DFT-r2SCAN run on Mg2MnN4Sr in Pmn21, (100) slab, top layer a half-occupied layer of N, then Mg and, on the other side, top layer a half-occupied layer of N, then SrMnN2 finished: surface energy γ̄ (mean of top and bottom surfaces) = 1.43 J m⁻², average tensile surface stress (τ11 + τ22)/2 = 0.8 N/m
r2SCAN+rVV10 run on Zr2PSe2 in R-3m finished: lattice strain on going from bulk to free-standing monolayer = 0.0 %, stacking period per layer in the parent crystal = 9.27 Å, min. interlayer contact length = 3.69 Å